Calculated properties

Compound & Space group & Case & Theory & Remark & E_surf [J/m2] \\
\hline
Ni₂Pt₃Co₃(100) surface & Immm & 5.4 Å film & PET-OMat-S (machine-learned potential) & - & 2.25 \\
Cr₅V(010) surface & Cmmm & 6.0 Å film & vdW-DF3-opt1 & doubtful: it includes the strain energy of another functional's geometry & 3.72 \\
Sr5Ca2 & C2/m & (110) surface, 10.6 Å film & rev-vdW-DF2 & doubtful: it includes the strain energy of another functional's geometry & 0.49 \\
Ta₃Te₄(0001) surface & P6₃/m & 7.1 Å film & DFT-PBEsol & - & 0.94 \\
CaLiSb(001) surface & Pnma & 16.4 Å film & DFT-r2SCAN & - & 0.76 \\
Zn₃CdTe₄(010) surface & Cm & 4.4 Å film & DFT-HSE06 & - & 0.20 \\
CoZr₂Si₂(010) surface & C2/m & 5.8 Å film & DFT-PBEsol & - & 2.63 \\
CuTi₃(110) surface & P4/mmm & 6.1 Å film & r2SCAN+rVV10 & - & 2.20 \\
SnCuPdSc(110) surface & F4̄3m & 4.5 Å film & DFT-PBEsol & - & 1.32 \\
HfPdSi2 & Pmc21 & (010) surface, 20.9 Å film & DFT-PBEsol & - & 2.61 \\
In₃P₂As(100) surface & Pmn2₁ & 8.4 Å film & DFT-PBEsol & - & 0.62 \\
CdAg₂GeSe₃Te(010) surface & Cm & 16.8 Å film & HISS & doubtful: it includes the strain energy of another functional's geometry & 0.33 \\
Ni₇Pd₅(100) surface & C2/m & 17.5 Å film & MEAM (force field) & - & 1.61 \\
Cd4HgS4Se & Imm2 & (100) surface, 8.3 Å film & DFT-r2SCAN & - & 0.39 \\
IrTa₃Zr₂(101̄0) surface & P6₃/mmc & 14.3 Å film & DFT-PBEsol & - & 2.57 \\
Ta4NbW & P4/mmm & (110) surface, 4.6 Å film & PET-OMat-S (machine-learned potential) & - & 2.35 \\
In₂Co(010) surface & Fddd & 9.4 Å film & PET-OMat-S (machine-learned potential) & - & 0.74 \\
Ni4AgAl5 & P4/mmm & (101) surface, 11.3 Å film & PET-OMat-S (machine-learned potential) & - & 1.85 \\
HfTi3C2N2 & R3m & (11-20) surface, 4.6 Å film & DFT-r2SCAN & - & 3.51 \\
Bi₂In₆Ni(101̄0) surface & P6̄2m & 20.6 Å film & DFT (LDA) & doubtful: it includes the strain energy of another functional's geometry & 0.46 \\
TiLiCsF₆(112̄0) surface & P312 & 10.6 Å film & PET-MAD-S 1.6 (machine-learned potential) & - & 0.56 \\
Zn₂Co₃Nb₂(101̄1) surface & R3̄m & 10.7 Å film & MACE-MPA-0 (machine-learned potential) & - & 2.17 \\
InAgPdRh(110) surface & F4̄3m & 6.7 Å film & DFT-r2SCAN & - & 1.38 \\
RbKN4 & C2/m & (010) surface, 4.4 Å film & DFT-HSE06 & doubtful: it includes the strain energy of another functional's geometry & 0.23 \\
Mg5NiZn4 & P4/mmm & (110) surface, 6.7 Å film & WC & doubtful: it includes the strain energy of another functional's geometry & 1.16 \\
CuAuSrGe₂(100) surface & I4̄m2 & 6.5 Å film & DFT-PBEsol & - & 1.00 \\
FePdSb4 & P21/c & (010) surface, 9.5 Å film & DFT-r2SCAN & doubtful: the cells may differ in a second way, such as a distortion that only some of them made, so their differences needn't come from the stated change & 0.63 \\
Ir3PtAl4 & P4/mmm & (110) surface, 8.2 Å film & r2SCAN+SOC & doubtful: it includes the strain energy of another functional's geometry & 2.16 \\
Cs2CaCl2I2 & I4/mmm & (100) surface, 8.1 Å film & GAM & doubtful: it includes the strain energy of another functional's geometry & 0.20 \\
AlIn₂As₃(110) surface & C222₁ & 11.3 Å film & rMS-RPBEl & doubtful: it includes the strain energy of another functional's geometry & 0.70 \\
Ga₂In₃As₃Sb₂(100) surface & Imm2 & 4.3 Å film & r2SCAN+D3(BJ)+SOC & doubtful: it includes the strain energy of another functional's geometry & 0.53 \\
ZrNb2WN4 & P3m1 & (11-20) surface, 4.5 Å film & optPBE-vdW & doubtful: it includes the strain energy of another functional's geometry & 2.26 \\